Computed values

crystal  case  functional  remark  core-level Zr 3d5/2 binding-energy shift (relative to the substrate's own line) [eV]  initial-state part of the Zr 3d5/2 shift (relative to the substrate's own line) [eV]  final-state (screening) part of the Zr 3d5/2 shift (relative to the substrate's own line) [eV]
hydroxylated monoclinic ZrO2(-111) surface (4.5 bridging OH/nm²)  surface Zr atom (bonded to 6 O; 1.8 Å below the adsorbate-free surface's top heavy atom) beside reacted XeF2 (split into Xe (with no bond to the surface) and 2 × F (on Zr)), θ = 0.75 nm⁻²  r2SCAN ΔSCF on r2SCAN+rVV10 geometries  its lab check passed, but had no case like this; other products may be lower; less sure for a transition metal in a compound  -0.01  -0.20  0.19